DFT results

At the r²SCAN level, Zn3Ti2O7(401) surface in Cmc21 shows a surface energy σ of 1.21 J/m².
At the G0W0 from r²SCAN (with r²SCAN's spin-orbit coupling added) level, KBaHgS2F in Pmmn shows a calculated Eg^dir (G0W0+SOC) of 2.61 eV and a calculated energy of the minimum direct gap above Eg in G₀W₀ with SO coupling of 0.00 eV.
According to r²SCAN+rVV10, HfTa3 in Fm-3m has a ρ_calc of 16.02 g/cm³, a signed distance to the hull of all other phases (positive above) of 115 meV/atom, an E_coh per atom of 7.82 eV atom⁻¹ and a density of states at the Fermi level of 1.47 per eV per atom.
At the r²SCAN+rVV10 level, LiTl2In3F12 in C2 shows a magnetic moment per atom of 0.00 μB/atom.
According to r²SCAN, In2(CN2)3 in P-31m has a magnetic moment per atom of 0.00 μB/atom.
At the HSE06 level, Sc2Ge2O7 in Fd-3m shows a calculated Eg of 5.63 eV.
According to r²SCAN, TcSi23O47F in P1 (remark: the magnetic order is undecided) has a magnetic moment per atom of 0.06 μB/atom.
At the r²SCAN level, HfTi3N4 in I4/mmm shows a mean atomic volume of 10.1 Å3/atom.
According to r²SCAN+rVV10, Ba2La2GeSe3(100) surface in Pmma has a surface energy σ of 0.52 J/m².
According to r²SCAN, δ′-SrSiO3 in P21/c has a calculated direct band gap of 5.50 eV.
According to r²SCAN, Zr5Ni2Sb in I4/mcm has a mean atomic volume of 20.0 Å3/atom.
At the HSE06, on the structure from r²SCAN, of the electrons alone, at long wavelengths level, Gd2ZrO5 in Cmcm shows a birefringence of 0.046 and an optical refractive index of 1.882.
According to GGA-PBEsol, Zr7VFeNi7As8 in Pm (remark: the magnetic order is undecided) has a maximum on-site magnetic moment of 0.82 μB, a net magnetization of 0.00 T, a magnitude of the spin polarization at the Fermi level of 0.00 % and an E(lowest non-FM order) − E(FM) of -2 meV per magnetic atom.
At the RPBE level, Mg5RhPd5Bi(001) surface in P4/nmm shows an E_ads(H) from RPBE of -0.01 eV.
At the r²SCAN level, Re7CN2 in P-3m1 shows a ρ_calc of 18.96 g/cm³, a signed distance to the hull of all other phases (positive above) of 8 meV/atom, an E_coh per atom of 7.09 eV atom⁻¹ and a density of states at the Fermi level of 0.33 per eV per atom.
At the r²SCAN level, MgBeP4O12(010) surface in C2221 shows a surface energy σ of 0.86 J/m².
At the HSE06 level, Ca2TiO4 in Pbam shows a formation energy from the elements of -3.16 eV atom⁻¹.
At the r²SCAN level, W3TeS5 in P31m shows a formation energy from the elements of -0.74 eV atom⁻¹.
At the r²SCAN level, TiInB in Cmcm shows a ρ_calc of 6.27 g/cm³, a signed distance to the hull of all other phases (positive above) of 158 meV/atom, an E_coh per atom of 4.96 eV atom⁻¹ and a density of states at the Fermi level of 0.35 per eV per atom.
According to r²SCAN, Sr2Pd2Pt in Immm has a mean atomic volume of 23.1 Å3/atom.
At the r²SCAN level, DyTiFe11 in Imm2 shows a ρ_calc of 7.86 g/cm³, a signed distance to the hull of all other phases (positive above) of 24 meV/atom and a density of states at the Fermi level of 0.61 per eV per atom. In the lab, DyTiFe11 (ThMn12 type, I4/mmm) shows a density of 7.8598 g/cm³ (theoretical density from lattice constants).
At the r²SCAN+rVV10 level, Sn9O14 in P2/c shows a mean atomic volume of 14.1 Å3/atom.
According to r²SCAN, Be2Al3As3Te2 in Imm2 has a modulus of rigidity (G) of 43 GPa and a modulus of elasticity in tension of 106 GPa.
At the r²SCAN level, Ra3AcHf2Zr2O12 in Pn-3m shows a bulk elastic modulus of 166 GPa.
At the HSE06+D3 level, SrAgCuGeS4 in I-4 shows a mean atomic volume of 20.4 Å3/atom.
According to r²SCAN, W2AlB2 in P4/mbm has a formation energy from the elements of -0.34 eV atom⁻¹.
According to r²SCAN+rVV10, KSr7Bi3Te3 in R3 has a bulk elastic modulus of 31 GPa.
At the r²SCAN level, TiWFe2Os2Al2 in I-42d shows a mean atomic volume of 13.3 Å3/atom.
According to RPBE, C14 Mo2Co3Si(11-22) surface (remark: on (11−22), next to Co and Mo) has a RPBE energy barrier for N2 dissociation from the molecularly adsorbed state of 0.58 eV, a RPBE transition-state energy for N2 dissociation of -0.08 eV and a RPBE energy of N2 fragments coadsorbed on neighboring sites of -1.54 eV.
According to r²SCAN, the (301) facet of rutile (TiO2) has a surface energy σ of 1.09 J/m². As measured, TiO2 (rutile, P42/mnm) has a mean surface energy of 2.2 J/m² (anhydrous surface).
According to r²SCAN, the (02-21) surface of Lu2Mg7 in R3m has a surface energy σ of 0.89 J/m².
At the r²SCAN+rVV10 level, PbO in Aem2 shows a calculated Eg of 2.06 eV. As measured, PbO (tetragonal, P4/nmm) has a band gap of 1.9 eV (indirect).